Task: estimate the PBEsol + a Boltzmann size-effect model result for CaNi2Si2 (space group I4/mmm) (averaged over orientations, single crystal with fully diffuse surfaces) (remark: not checked against measurements; its bulk resistivity comes from a calculation that missed its lab check).
Answer: ρ$_{film}$ (5 nm, 295 K) 21.6 uOhm cm, ρ$_{film}$ (10 nm, 295 K) 17.0 uOhm cm, ρ$_{film}$ (20 nm, 295 K) 14.6 uOhm cm and ρ$_{film}$ (50 nm, 295 K) 13.2 uOhm cm

Q: What does RPBE + a Boltzmann size-effect model give for C14 CdCu$_{2}$ (no grain boundaries, completely diffuse surface scattering, orientation average) (remark: not checked against measurements; its bulk resistivity comes from a calculation that missed its lab check)?
A: The ρ$_{film}$ (5 nm, 295 K) is 16.5 uOhm cm, the ρ$_{film}$ (10 nm, 295 K) is 12.1 uOhm cm, the ρ$_{film}$ (20 nm, 295 K) is 9.68 uOhm cm and the ρ$_{film}$ (50 nm, 295 K) is 8.18 uOhm cm.

Q: What does PBEsol + a Boltzmann size-effect model give for Ni5Ga3 (space group Cmmm) (averaged over orientations, single crystal with fully diffuse surfaces, with the a axis shorter than b) (remark: not checked against measurements; its bulk resistivity comes from a calculation that missed its lab check)?
A: The ρ$_{film}$ (5 nm, 295 K) is 26.3 uOhm cm, the ρ$_{film}$ (10 nm, 295 K) is 20.1 uOhm cm, the ρ$_{film}$ (20 nm, 295 K) is 16.7 uOhm cm and the ρ$_{film}$ (50 nm, 295 K) is 14.7 uOhm cm.

Task: estimate the r2SCAN + a Boltzmann size-effect model result for Ni2Si (space group Pnma) ((101) top surface, current along [010], single crystal with fully diffuse surfaces) (remark: not checked against measurements; its bulk resistivity comes from a calculation that missed its lab check).
Answer: ρ$_{film}$ (5 nm, 295 K) 29.0 uOhm cm, ρ$_{film}$ (10 nm, 295 K) 22.7 uOhm cm and ρ$_{film}$ (20 nm, 295 K) 19.5 uOhm cm

Task: estimate the r2SCAN + a Boltzmann size-effect model result for TiRh3 (space group Pm-3m) ((111) top surface, current in that plane and perpendicular to [10-1], single crystal with fully diffuse surfaces) (remark: not checked against measurements; its bulk resistivity comes from a calculation that missed its lab check).
Answer: ρ$_{film}$ (5 nm, 295 K) 19.7 uOhm cm, ρ$_{film}$ (10 nm, 295 K) 15.8 uOhm cm and ρ$_{film}$ (20 nm, 295 K) 13.8 uOhm cm

Q: What does r2SCAN + a Boltzmann size-effect model give for ε-InNi ((10$\bar{1}$1) single crystal, in-plane transport perpendicular to [$\bar{1}$2$\bar{1}$0], fully diffuse surface scattering (p = 0)) (remark: not checked against measurements; its bulk resistivity comes from a calculation that missed its lab check)?
A: The ρ$_{film}$ (5 nm, 295 K) is 45.1 uOhm cm, the ρ$_{film}$ (10 nm, 295 K) is 29.3 uOhm cm and the ρ$_{film}$ (20 nm, 295 K) is 21.2 uOhm cm.

Q: What does RPBE + a Boltzmann size-effect model give for L10 AuCu ((110) single crystal, in-plane transport perpendicular to [001], fully diffuse surface scattering (p = 0)) (remark: not checked against measurements; its bulk resistivity comes from a calculation that missed its lab check; the lattice has imaginary phonons at 295 K in one or more functionals)?
A: The ρ$_{film}$ (5 nm, 295 K) is 8.02 uOhm cm, the ρ$_{film}$ (10 nm, 295 K) is 5.94 uOhm cm and the ρ$_{film}$ (20 nm, 295 K) is 4.69 uOhm cm.

Q: What does r2SCAN + a Boltzmann size-effect model give for C40 TaSi2 (space group P6222) ((10-11) top surface, current in that plane and perpendicular to [-12-10], single crystal with fully diffuse surfaces) (remark: not checked against measurements; its bulk resistivity comes from a calculation that missed its lab check)?
A: The ρ$_{film}$ (5 nm, 295 K) is 57.9 uOhm cm, the ρ$_{film}$ (10 nm, 295 K) is 42.0 uOhm cm and the ρ$_{film}$ (20 nm, 295 K) is 33.4 uOhm cm.

Q: What does r2SCAN + a Boltzmann size-effect model give for tetragonal Co$_{2}$YSi$_{2}$ (space group I4/mmm, #139) ((111) single crystal, in-plane transport perpendicular to [1$\bar{1}$0], fully diffuse surface scattering (p = 0)) (remark: not checked against measurements; its bulk resistivity comes from a calculation that missed its lab check)?
A: The ρ$_{film}$ (5 nm, 295 K) is 17.4 uOhm cm, the ρ$_{film}$ (10 nm, 295 K) is 13.0 uOhm cm and the ρ$_{film}$ (20 nm, 295 K) is 10.7 uOhm cm.

Task: estimate the r2SCAN + a Boltzmann size-effect model result for cubic In$_{2}$IrLi (space group Fm$\bar{3}$m, #225) ((110) single crystal, in-plane transport perpendicular to [1$\bar{1}$0], fully diffuse surface scattering (p = 0)) (remark: not checked against measurements; its bulk resistivity comes from a calculation that missed its lab check).
Answer: ρ$_{film}$ (5 nm, 295 K) 18.2 uOhm cm, ρ$_{film}$ (10 nm, 295 K) 13.9 uOhm cm and ρ$_{film}$ (20 nm, 295 K) 11.5 uOhm cm

Task: estimate the PBEsol + a Boltzmann size-effect model result for Li2PdGa (space group F-43m) (averaged over orientations, single crystal with fully diffuse surfaces) (remark: not checked against measurements; its bulk resistivity comes from a calculation that missed its lab check).
Answer: ρ$_{film}$ (5 nm, 295 K) 15.9 uOhm cm, ρ$_{film}$ (10 nm, 295 K) 12.1 uOhm cm, ρ$_{film}$ (20 nm, 295 K) 10.1 uOhm cm and ρ$_{film}$ (50 nm, 295 K) 8.95 uOhm cm

Q: What does r2SCAN + a Boltzmann size-effect model give for FeB-type HfSi (space group Pnma) ((111) top surface, current along [01-1], single crystal with fully diffuse surfaces) (remark: not checked against measurements; its bulk resistivity comes from a calculation that missed its lab check)?
A: The ρ$_{film}$ (5 nm, 295 K) is 48.3 uOhm cm, the ρ$_{film}$ (10 nm, 295 K) is 34.0 uOhm cm and the ρ$_{film}$ (20 nm, 295 K) is 25.9 uOhm cm.

Q: What does RPBE + a Boltzmann size-effect model give for half-Heusler MgPdSb (space group F-43m) (averaged over orientations, single crystal with fully diffuse surfaces) (remark: not checked against measurements; its bulk resistivity comes from a calculation that missed its lab check)?
A: The ρ$_{film}$ (5 nm, 295 K) is 23.6 uOhm cm, the ρ$_{film}$ (10 nm, 295 K) is 18.0 uOhm cm, the ρ$_{film}$ (20 nm, 295 K) is 15.0 uOhm cm and the ρ$_{film}$ (50 nm, 295 K) is 13.3 uOhm cm.

Task: estimate the r2SCAN + a Boltzmann size-effect model result for orthorhombic Nb$_{2}$B$_{3}$ (space group Cmcm, #63) (single-crystalline, (001) top surface, I ∥ [100], specularity parameter p = 0 at all surfaces) (remark: not checked against measurements; its bulk resistivity comes from a calculation that missed its lab check).
Answer: ρ$_{film}$ (5 nm, 295 K) 27.2 uOhm cm, ρ$_{film}$ (10 nm, 295 K) 19.5 uOhm cm and ρ$_{film}$ (20 nm, 295 K) 15.4 uOhm cm

Task: estimate the r2SCAN + a Boltzmann size-effect model result for CrB-type VB (space group Cmcm, #63) ((101) single crystal, in-plane transport perpendicular to [10$\bar{1}$], fully diffuse surface scattering (p = 0)) (remark: not checked against measurements; its bulk resistivity comes from a calculation that missed its lab check).
Answer: ρ$_{film}$ (5 nm, 295 K) 18.5 uOhm cm, ρ$_{film}$ (10 nm, 295 K) 13.8 uOhm cm and ρ$_{film}$ (20 nm, 295 K) 11.2 uOhm cm

Q: What does r2SCAN + a Boltzmann size-effect model give for tetragonal SnP (no grain boundaries, completely diffuse surface scattering, orientation average) (remark: not checked against measurements; its bulk resistivity comes from a calculation that missed its lab check)?
A: The ρ$_{film}$ (5 nm, 295 K) is 54.8 uOhm cm, the ρ$_{film}$ (10 nm, 295 K) is 38.6 uOhm cm, the ρ$_{film}$ (20 nm, 295 K) is 29.7 uOhm cm and the ρ$_{film}$ (50 nm, 295 K) is 24.2 uOhm cm.

Task: estimate the r2SCAN + a Boltzmann size-effect model result for D022 Al3Nb (space group I4/mmm) ((110) top surface, current along [1-11], single crystal with fully diffuse surfaces, D022 structure) (remark: not checked against measurements; its bulk resistivity comes from a calculation that missed its lab check).
Answer: ρ$_{film}$ (5 nm, 295 K) 76.5 uOhm cm, ρ$_{film}$ (10 nm, 295 K) 53.2 uOhm cm and ρ$_{film}$ (20 nm, 295 K) 39.3 uOhm cm

Task: estimate the RPBE + a Boltzmann size-effect model result for rocksalt TiC (space group Fm$\bar{3}$m, #225) (no grain boundaries, completely diffuse surface scattering, orientation average) (remark: not checked against measurements; its bulk resistivity comes from a calculation that missed its lab check).
Answer: ρ$_{film}$ (5 nm, 295 K) 35.8 uOhm cm, ρ$_{film}$ (10 nm, 295 K) 25.4 uOhm cm, ρ$_{film}$ (20 nm, 295 K) 19.6 uOhm cm and ρ$_{film}$ (50 nm, 295 K) 15.9 uOhm cm

Q: What does r2SCAN + a Boltzmann size-effect model give for CaCu5-type Cu$_{5}$Sr ((11$\bar{2}$0) single crystal, in-plane transport perpendicular to [0001], fully diffuse surface scattering (p = 0)) (remark: not checked against measurements; its bulk resistivity comes from a calculation that missed its lab check)?
A: The ρ$_{film}$ (5 nm, 295 K) is 31.7 uOhm cm, the ρ$_{film}$ (10 nm, 295 K) is 22.7 uOhm cm and the ρ$_{film}$ (20 nm, 295 K) is 17.9 uOhm cm.

Task: estimate the r2SCAN + a Boltzmann size-effect model result for tetragonal Al$_{3}$Ru$_{2}$ (space group I4/mmm, #139) ((100) single crystal, in-plane transport perpendicular to [010], fully diffuse surface scattering (p = 0)) (remark: not checked against measurements; its bulk resistivity comes from a calculation that missed its lab check).
Answer: ρ$_{film}$ (5 nm, 295 K) 57.4 uOhm cm, ρ$_{film}$ (10 nm, 295 K) 40.1 uOhm cm and ρ$_{film}$ (20 nm, 295 K) 30.6 uOhm cm

Task: estimate the r2SCAN + a Boltzmann size-effect model result for hexagonal SnNi$_{3}$ ((10$\bar{1}$0) single crystal, in-plane transport perpendicular to [0001], fully diffuse surface scattering (p = 0)) (remark: not checked against measurements; its bulk resistivity comes from a calculation that missed its lab check).
Answer: ρ$_{film}$ (5 nm, 295 K) 29.9 uOhm cm, ρ$_{film}$ (10 nm, 295 K) 24.4 uOhm cm and ρ$_{film}$ (20 nm, 295 K) 20.9 uOhm cm

Task: estimate the PBEsol + a Boltzmann size-effect model result for cubic InCu$_{4}$Ca (space group F$\bar{4}$3m, #216) (no grain boundaries, completely diffuse surface scattering, orientation average) (remark: not checked against measurements; its bulk resistivity comes from a calculation that missed its lab check).
Answer: ρ$_{film}$ (5 nm, 295 K) 25.1 uOhm cm, ρ$_{film}$ (10 nm, 295 K) 19.3 uOhm cm, ρ$_{film}$ (20 nm, 295 K) 16.2 uOhm cm and ρ$_{film}$ (50 nm, 295 K) 14.4 uOhm cm

Task: estimate the r2SCAN + a Boltzmann size-effect model result for rhombohedral Ni$_{3}$Mg$_{2}$P (space group R$\bar{3}$m, #166) (single-crystalline, (11$\bar{2}$0) top surface, I ∥ [1$\bar{1}$0$\bar{1}$], specularity parameter p = 0 at all surfaces) (remark: not checked against measurements; its bulk resistivity comes from a calculation that missed its lab check).
Answer: ρ$_{film}$ (5 nm, 295 K) 21.3 uOhm cm, ρ$_{film}$ (10 nm, 295 K) 18.5 uOhm cm and ρ$_{film}$ (20 nm, 295 K) 17.0 uOhm cm

Q: What does r2SCAN + a Boltzmann size-effect model give for AlB2-type NbB$_{2}$ (space group P6/mmm, #191) (single-crystalline, (10$\bar{1}$1) top surface, I ∥ [$\bar{1}$2$\bar{1}$0], specularity parameter p = 0 at all surfaces) (remark: not checked against measurements; its bulk resistivity comes from a calculation that missed its lab check)?
A: The ρ$_{film}$ (5 nm, 295 K) is 16.1 uOhm cm, the ρ$_{film}$ (10 nm, 295 K) is 12.9 uOhm cm and the ρ$_{film}$ (20 nm, 295 K) is 11.3 uOhm cm.